* ilmenite NbLiO3: PBE elastic constant C44 16.33 GPa, Poisson's ratio (Hill average) 0.318, longitudinal speed of sound in a polycrystal 5.454 km/s, transverse speed of sound in a polycrystal 2.817 km/s, elastic Debye temperature 416.6 K [experimental value: NbLiO3 (R3c): Poisson's ratio 0.25, longitudinal speed of sound 6570 m/s, Debye temperature 503 K; NbLiO3 (trigonal, R3c): transverse speed of sound 3.777 km/s (single crystal, 293 K, Hill average of single-crystal constants, adiabatic, resonance)]
* (10-11)-oriented Ba2P surface in R-3m, no. 166, 3.9 Å film: MS2 (remark: doubtful: it includes the strain energy of another functional's geometry) surface energy 0.42 J/m2